Computed values

- thermal ALD of MoSi2 on Mo/Si-terminated tetragonal MoSi2(110) from Mo(CO)6, then SiH4, doses: 10 Pa for 2 s then 100 Pa for 10 s, with 5 s purges: a mean-field microkinetic model on optB88-vdW//rev-vdW-DF2 (worse than guessing on published processes) (remark: this model missed its lab check; growth from the precursor alone may be false; the model has no sink for the precursor's carbon, so any that stays limits growth; no growth of MoSi2, with solid SiO2 favoured; that may be false, as this functional puts deposition too far uphill) net Mo GPC at 200 °C 0.10 atoms/nm², net Si GPC at 200 °C 0.20 atoms/nm²